DFT results

a Ga dangling bond (backed by two As and one O) near the interface of Al2O3 on cation-terminated In0.5Ga0.5As(001), 0.5 Å into the In0.5Ga0.5As from interface 1, the upper cation-terminated (001) face of In0.5Ga0.5As against Al2O3, total charge 0, reaction: among the atoms of Ga• + NH3, a step that breaks N-H and forms Ga-H and Al-O by r²SCAN + harmonic transition-state theory (remark: one path at one site in one model; a more direct path may be much lower; only H's modes are counted, with one too many at the saddle; no tunnelling; not checked against measurements) => ratio of forward rate constants for H and D, kf(H)/kf(D), at 125 °C 4.1, ratio of forward rate constants for H and D, kf(H)/kf(D), at 400 °C 2.0
OH-terminated amorphous SiO2 (4.1 OH nm⁻²), band of the umbrella of CH3 bonded to O (3 modes per cell) at the reacting site before the step O-H* + O-Hf(OMe)3* → (O)2Hf(OMe)2* + MeOH (earlier: Hf(OMe)4 monomer binds at O-H and loses OMe as MeOH), 1.5 nm² supercell by PBEsol (remark: such values missed their lab check in r2SCAN+rVV10; one small patch, and a learned potential made the glass) => ω_harm (intensity-weighted mean) 1403 cm-1
pristine molybdenum (110) substrate, Cl atom (bonded to 3 Mo of the surface; one of 2 alike) of reacted AlMeCl2 (split into CH3Al (on Mo) and 2 × Cl (on Mo)), at a coverage of 0.89/nm² by RPBE ΔSCF on r²SCAN+rVV10 geometries (remark: its lab check passed, but had no case like this; other products may be lower) => Cl 2p3/2 binding energy (referenced to the Fermi level, calibrated to one measured line) 199.50 eV
chlorinated monoclinic HfO2(-111) surface at a Cl coverage of 9.2 nm⁻², ligand transfer Cl* + Hhfac → hfac* + HCl, which hands hfac to a top Hf atom (originally bonded to 4 O and 3 Cl), surface unit cell of 1.31 nm² by r²SCAN+rVV10 (remark: this method missed its lab check on barriers; a far lower form of the product probably exists; a lower path may exist; includes the strain of a crowded layer; the saddle may be that of another motion) => ETS − E_products(ads) 0.71 eV
Si_2Ge≡Ge• dangling bond with added F, near the SiO2/relaxed Si0.75Ge0.25(001) interface, 0.9 Å from interface 1 on the Si0.75Ge0.25 side by HSE06 (remark: one site in one model; the site was built around H, so may be tight; a lower structure may be missing; not checked against measurements) => F binding energy at fixed charge state q = 0 (free-atom reference, positive = bound) 4.84 eV, F binding energy Eb (free-atom reference, EF at the Si0.75Ge0.25 VBM, positive = bound) 4.84 eV, fluorine binding energy referenced to the isolated atom (Fermi energy at the center of the Si0.75Ge0.25 bandgap, positive if favorable) 4.82 eV, BE w.r.t. free F atom (positive = bound, EF at Si0.75Ge0.25 CB edge) 4.32 eV
ZrSi2 [Cmcm], cobalt impurity atoms dissolved, rich limits from the elemental reference phases or the onset of spontaneous vacancy formation, neglecting secondary compound phases by PBEsol on r²SCAN geometries (remark: not checked against measurements) => equilibrium Ea for interstitial diffusion from the ground-state site, Zr-rich 3.63 eV, equilibrium Ea for interstitial diffusion from the ground-state site, Si-rich 3.63 eV
wurtzite AlN [P63mc], H_i–Mg_Al center, charge +1, spin 1/2, about Cs symmetry, nucleus: H with 1 N at 1.03 Å, part of the defect, 4.31 Å from the atom with the most spin by r²SCAN on HSE06 geometries => ¹H Fermi contact coupling -0.65 MHz, ¹H dipolar hyperfine coupling T (A∥ = a_iso + 2T) 0.71 MHz, integrated spin magnetization in the atom's Voronoi volume 0.000 electrons
anatase TiO2 [I41/amd], N_O, μ_tot(q = +2) = 1 μB, μ_tot(q = +1) = 0 μB, q = +2 in a metastable atomic configuration by DD-r²SCAN (remark: one charge is never the lowest (negative U)) => mass-weighted lattice relaxation ΔQ between the +2 and +1 charge states 2.84 amu^½ Å, maximum atomic displacement between charge states +2 and +1 0.25 angstrom
amorphous In-Ga-Zn-O (In:Ga:Zn = 4:1:1), O atom (bonded to 1 In, 1 Ga and 2 Zn; 3.09 Å from the defect) at an O vacancy (charge 0; the missing O was bonded to 2 In, 1 Ga and 1 Zn; nearest metals Zn at 1.7 Å, Ga at 1.7 Å, In at 2.4 Å, In at 2.4 Å and Ga at 3.3 Å) by LAK on r²SCAN geometries (remark: such values missed their lab check; a learned potential made the glass) => ¹⁷O QCC (C_Q) 2.81 MHz
GaN(0001) surface precovered with 3/4 ML NH2 and 1/4 ML NH3 atop Ga, with 1.0 HCl per nm² then adsorbed, surface unit cell of 1.05 nm² by r²SCAN+rVV10 (remark: a rebuilt layer, which a real surface needn't reach; from a provisional projection; the polar slab has an unscreened field) => mean ICOHP of the intact N–Ga back bonds before modification, for surface N bonded to 1 H of the added atoms -5.76 eV, ⟨ICOHP⟩ of intact N–Ga backbonds, after modification, surface N with 1 added H -5.61 eV
amorphous In-Ga-Zn-O (In:Ga:Zn = 5:1:6), O atom (bonded to 1 In and 3 Zn; 3.10 Å from the defect) at an O vacancy (charge 0; the missing O was bonded to 1 In and 2 Zn; nearest metals In at 1.3 Å, Zn at 1.7 Å, Zn at 2.7 Å, Zn at 2.8 Å and Zn at 3.2 Å) by r2SCAN (remark: such values missed their lab check; a learned potential made the glass; includes a lasting rearrangement of the glass) => ¹⁷O QCC (C_Q) -1.73 MHz, EFG asymmetry parameter η 0.80
Ru [Fm-3m], in hydrostatic tension by r2SCAN (remark: run without spin, though a magnetic state lies lower at the highest stress; past the first instability in r2SCAN) => ΔV/V0 at an average linear strain of 16% 56.1 %, ΔV/V0 at an average linear strain of 18% 64.3 %
bixbyite In2O3 [Ia-3], Mo on In's site next to Si on In's site, charge +2, spin 1, on the In site with 6 O at a mean 2.19 Å and the In site with 6 O at a mean 2.19 Å, about C1 symmetry, nucleus: In with 6 O at 2.12 to 2.33 Å, 3.4 Å from the atom with the most spin by PBEsol on HSE06 geometries (remark: rough, as it's sensitive to the k-mesh; the isotropic part lacks core polarization) => indium-115 isotropic HFC constant 11.9 MHz, anisotropic ¹¹⁵In hyperfine interaction constant b (A∥ = a + 2b) 0.57 MHz
CH2CH(ads) → CH2C(ads) + H(ads) on Al-terminated Ni2Al3(10-11) by harmonic transition-state theory on RPBE//rev-vdW-DF2 => log10 of the forward rate coefficient in s⁻¹ at 200 °C 6.6, log10 of the forward rate coefficient in s⁻¹ at 300 °C 7.8, log10 of the forward rate coefficient in s⁻¹ at 400 °C 8.6, log10 kb (s⁻¹ per site, unit coverages) at 300 °C 3.9
bare Co(0001), ordered monolayer of the alkyne C12H5F17 (R-C≡CH → RCC* + ½ H2, R = 1H,1H,2H,2H-perfluorodecyl), 2.72 molecules per nm², 1 per cell by rev-vdW-DF2 (remark: this kind of calculation missed its lab check; such tilts were far too large) => θ_tilt of the chains (vs surface normal) 46 degrees
Si2N2O [Cmc21], O_N–N_O center, charge -1, spin 1/2, about C1 symmetry, nucleus: N with 2 Si at 1.61 to 1.62 Å, part of the defect, 4.41 Å from the atom with the most spin by r²SCAN on HSE06 geometries (remark: this charge is never the stable one) => ¹⁴N nuclear quadrupole coupling constant 0.84 MHz, integrated spin magnetization in the atom's Voronoi volume 0.002 electrons